formula & space group & case & theory & result & experiment \\
\hline
NbRuAs & F-43m & - & r2SCAN meta-GGA & pressure derivative of the highest zone-centre vibrational frequency 2.47 cm⁻¹ per GPa; mode Grüneisen parameter of the highest-frequency zone-center phonon 2.01; dω/dP of the highest Raman-active mode 2.47 cm⁻¹ per GPa; min. mode Gruneisen parameter at Γ (wavenumbers over 50 cm⁻¹) 2.01; bulk modulus from hydrostatic compression 198 GPa; maximum phonon frequency ω_max at the Gamma point (no NAC) 243 cm^-1 & - \\
BiRhO3 & R3c & temperature: 300 & Boltzmann equation in PET-MAD (on a structure that the potential relaxed and DFT didn't) & average phonon thermal conductivity at room temperature from Boltzmann transport with an ML potential 10.10 W/(m K); κph at room temperature along the most thermally conductive direction, from the BTE using a machine learning potential (MLP) 10.30 W/(m K); smallest principal value of the MLIP-based BTE lattice thermal conductivity tensor at room temperature 9.70 W/(m K); max-to-min anisotropy ratio of the phonon thermal conductivity at room temperature from BTE calculations with a machine-learned force field 1.07; MLIP-BTE average κ_lat at room temperature with no isotope scattering 10.10 W/(m K); mean frequency-normalised phonon linewidth at room temperature from MLIP-based Boltzmann transport 1.8 % & - \\
SrNi5P3 & Cmcm & - & r2SCAN meta-GGA & E_form -0.76 eV per atom & - \\
Pb2TeO5 & C2/c & - & HSE06, of the electrons alone, at long wavelengths & linear birefringence 0.080; optical refractive index 2.218 & - \\
Th3P4 & I-43d & - & r2SCAN meta-GGA & E_form -1.63 eV per atom & formation enthalpy -273 kcal/mol (single crystal, 298 K) \\
MgGa2SiN4 & Pmn21 & - & r2SCAN meta-GGA & mh* along the heaviest direction 1.95 m_e; splitting between the top two valence bands at the VBM 0.24 eV; closest approach in energy of the next band to the lowest conduction band in the vicinity of the CBM 1.97 eV; minimum energy spacing between the highest and second-highest valence bands near the band edge 0.03 eV; energy of the lowest opposite-spin conduction state above the conduction band minimum 0.00 eV; energy separation between the VBM and the opposite-spin valence band edge 0.00 eV & - \\
Zn2(SO4)S & I-42d & - & HSE06 hybrid DFT & theoretical smallest direct gap 5.11 eV & - \\
NbRhSi & Pnma & - & r2SCAN, from the optical spectrum & Drude plasma energy ħω_p 1.77 eV & - \\
Li2MgPt4Zn & P4/mmm & - & phonons alone in PBEsol, at 300 K & electron mean free path at room temperature 30.7 nm & - \\
SnS & Pnma & - & DD-r2SCANH with spin-orbit coupling & theoretical Eg 0.99 eV & band gap 1.09 eV (Pnma) \\
SrPt2Sn2 & C2/m & - & r2SCAN meta-GGA & theoretical Eg 0.00 eV & - \\
LuTaC2 & R-3m & - & DFT (PBEsol) & resistivity of a square wire of width 8 nm at room temperature 52.9 uOhm cm & - \\
Cs2CuNbTe4 & Fddd & - & r2SCAN, of the electrons alone, at long wavelengths & linear birefringence 0.436; optical refractive index 2.388 & - \\
FePSe & P21/c & temperature: 300 & r2SCAN meta-GGA & highest principal lattice thermal conductivity (LTC) at room temperature from an r2SCAN phonon BTE calculation 32.39 W/(m K); smallest principal value of the lattice thermal conductivity tensor at room temperature calculated with the r²SCAN functional 24.92 W/(m K); κL,max/κL,min (r2SCAN, 300 K) 1.3; isotope-pure κph at room temperature, averaged over directions (BTE, r2SCAN) 32.74 W/(m K); r2SCAN average phonon linewidth-to-frequency ratio at room temperature 0.2 %; r2SCAN BTE 4ph share of heat-carrying phonon scattering at room temperature 2 % & - \\
Cs2NaTaO4 & P21/m & - & HSE06 hybrid DFT & theoretical smallest direct gap 5.69 eV; theoretical fundamental gap including spin–orbit effects 5.66 eV & - \\
PdP4 & P21/c & - & PBEsol, quasi-harmonic to first order & PBEsol coefficient of linear thermal expansion (CLTE) at room temperature, averaged over the three axes 10.6 ppm/K; average linear thermal expansion coefficient from 300 to 1000 K calculated with PBEsol 11.5 ppm/K; Grüneisen γ (PBEsol, 300 K) 1.41 & - \\